O(2×2)/Ru(0001) surface with hcp-site O at 1/4 ML coverage, surface Ru atom (bonded to 9 Ru, and to 2 C of the adsorbate; 1.1 Å below the adsorbate-free surface's top heavy atom) beside intact adsorbed thiophene, areal coverage of 0.99 per square nanometer; PBEsol ΔSCF on r2SCAN+rVV10 geometries (remark: its lab check passed, but had no case like this; partly dissociated, with a bond stretched by over 18%; a bond of the surface opens); BE(Ru 3d5/2) relative to the Fermi edge with single-line experimental calibration: 279.89 eV; Ru 3d5/2 binding energy shift relative to the substrate peak: -0.10 eV